First-principles data

Within PET-OMat-S+D3(BJ) (machine-learned potential), InGaAl₄P₆ (P3m1, #156) (remark: doubtful: the cell and its end members may not have kept one structure) is found to have a GaAl₂P₃–InAl₂P₃ mixing energy (P3m1 endmembers as reference) of 3.743 meV per atom.